## triclinic Ba₃Pb₅S₈ (P1)
r²SCAN+rVV10 results
density: 6.04 g/cm³
energy above competing phases: 9 meV/atom
cohesive energy: 4.25 eV/atom

## tetragonal La₂Sb (I4/mmm)
r²SCAN+rVV10 results
remark: the magnetic order is undecided
largest atomic moment: 0.20 μB
magnetisation: 0.10 T
size of the spin polarisation at Fermi level: 12 %
lead of parallel spins over the best other order: 3 meV per magnetic atom

## SrN2 (I4/mmm)
r²SCAN results
depth of absorption at 30.4 nm by TDDFT: 16.0 nm
depth of absorption at 58.4 nm by TDDFT: 12.9 nm
reflectance at 30.4 nm by TDDFT: 2.16 %
reflectance at 58.4 nm by TDDFT: 3.3 %

## cubic SrGe₂S₅ (Fd3̄m)
HSE results
theoretical band gap: 3.28 eV

## tetragonal BaTaO₂N (barium tantalum oxynitride) (P4mm)
r²SCAN results
remark: without LO-TO splitting
highest zone-center phonon frequency: 739 cm⁻¹

## rhombohedral InTe (indium monotelluride) (R3m)
r²SCAN results
formation energy: -0.48 eV per atom
expt.: InTe (I4/mcm): formation enthalpy -0.373 eV/atom (298 K)

## monoclinic Na₂LiAlCl₆ (P2₁/c)
r²SCAN results
volume: 20.6 Å³ per atom

## orthorhombic TbRe₂SiC (Cmcm)
r²SCAN results
remark: 4f moments left out
net magnetic moment: 0.00 μB per atom

## CaPbO3 (Cmcm), temperature: 300
Boltzmann equation in PET-MAD (on a structure that the potential relaxed and DFT didn't) results
free path beyond which half of the heat is carried at 300 K by the Boltzmann equation in a learned potential: 16.2 nm

## orthorhombic BaRh₂H₇ (Cmmm)
r²SCAN results
formation energy: -0.36 eV per atom

## HfTi2C (Cmmm)
GGA-PBEsol results
net magnetic moment: 0.00 μB per atom

## orthorhombic PNS (I2₁2₁2₁)
r²SCAN+rVV10 results
change of the mean refractive index with pressure: 16.71 10⁻³ per GPa
largest stress-optic coefficient: 28.27 per TPa
largest acousto-optic figure of merit for longitudinal sound: 16.9 10⁻¹⁵ s³/kg
largest Brillouin figure n⁷p²/ρv: 1071.3 10⁻⁹ m² s/kg

## K2NiF4-type rubidium tetrafluorozincate
r²SCAN results
volume: 16.7 Å³ per atom

## Ruddlesden-Popper Sr2TiO4 (I4/mmm)
r²SCAN, of the electrons alone, at long wavelengths results
refractive index: 2.133
birefringence: 0.053

## SrPd2As2 (I4/mmm)
r²SCAN results
least plasma energy over polarisations: 4.37 eV
share of sunlight that a flat surface absorbs: 48 %
plasmonic quality −ε1/ε2 at 633 nm: 0.09
reflectance at 633 nm: 51 %
transmittance of daylight through a film 10 nm thick: 44 %
contrast of the reflectance between polarisations at 633 nm: 33 points

## hexagonal Gd₃TiBi₅ (P6₃/mcm)
r²SCAN+rVV10 results
volume: 27.3 Å³ per atom

## tetragonal Zn₄TeS₃ (I4̄2m)
r²SCAN, of the electrons alone results
refractive index: 2.470
birefringence: 0.011

## hexagonal LiZnSb (P63mc)
a calculation of effective masses (r²SCAN on HSE06's structure, without spin-orbit coupling) results
mean hole mass: 0.21 mₑ
density-of-states mass of the electrons: 0.38 mₑ
electron mass in the lightest direction: 0.15 mₑ
electron mass in the heaviest direction: 1.06 mₑ
electrons' distance to the next band at their edge: 0.50 eV
density-of-states mass of the holes: 0.44 mₑ

## LaCdIn (P63mc)
r²SCAN results
volume: 28.1 Å³ per atom

## orthorhombic Ba₂ScF₇ (Immm)
PBEsol, harmonic results
lowest optical phonon at Γ (negative if imaginary) by PBEsol: 70 cm⁻¹
highest phonon at Γ without the LO shift by PBEsol: 447 cm⁻¹
lowest phonon among the waves that double the cell (negative if imaginary) by PBEsol: -77 cm⁻¹
most imaginary phonon (negative, or 0 if there is none) by PBEsol: -77 cm⁻¹
top of the phonon spectrum by PBEsol: 455 cm⁻¹

## cubic RuIrP (F4̄3m), wavelength: 450, thickness: 10
PBEsol, for the best-conducting or the mean polarisation results
energy of the lowest plasmon for the best-conducting or the mean polarisation: 21.55 eV

## monoclinic InCrGeS₄ (P2/m)
r²SCAN results
largest atomic moment: 2.68 μB
magnetisation: 0.00 T
lead of parallel spins over the best other order: -14 meV per magnetic atom

## hexagonal Na₃NbO₄ (sodium orthoniobate) (P6₃mc)
r²SCAN results
formation energy: -2.39 eV per atom

## tetragonal Ca₁₁Si₄O₁₈S (I4/mmm)
r²SCAN with independent particles and HSE06's gap, at 589 nm results
birefringence at 589 nm, if that lies below the direct gap: 0.015
refractive index at 589 nm, if that lies below the direct gap: 1.77

## monoclinic LaBeO(BO₃) (P2₁/c)
r²SCAN results
volume: 12.5 Å³ per atom

## 6R-lead(II) iodide, carriers: holes
a model fitted to full electron-phonon transport (PBEsol, on bands fitted to HSE06's, with spin-orbit coupling) results
best power factor with holes, as a mean over directions, by a model fitted to full matrix elements: 2.2 μW/(cm K²)

## orthorhombic Ra₂PbF₆ (Fmm2)
r²SCAN, of the electrons alone, at long wavelengths results
refractive index: 1.586
birefringence: 0.011

## monoclinic Rb₂ZnI₄ (rubidium tetraiodozincate) (P2₁/m)
HSE06, on the structure from r²SCAN+rVV10 results
electronic permittivity in HSE06: 3.19

## YRh4Al6 (P-6m2)
r²SCAN results
mean absorption of a small sphere in water from 700 to 1350 nm: 4.8 μm² per μm³
mean absorption of a small sphere in water from 400 to 700 nm: 19.1 μm² per μm³

## hexagonal Zr₅PdBi₃ (P6₃/mcm)
a learned potential, quasi-harmonic to first order, on a structure that the potential relaxed and DFT didn't results
thermal expansion along c at 300 K by a learned potential: 13.5 10⁻⁶/K

## monoclinic Sr₅Mg₆Hg₄P₁₀ (C2/m), start: r²SCAN
GW (G₀W₀@r²SCAN) results
theoretical band gap: 1.50 eV

## B-tantala (C2/c)
r²SCAN results
density: 8.75 g/cm³
energy above competing phases: -112 meV/atom
cohesive energy: 7.39 eV/atom
expt.: Ta2O5 (rhombic): cohesive energy 7.1745 eV per atom (0 K); Ta2O5 (tantite): density 8.45 g/cm³ (calculated from X-ray cell)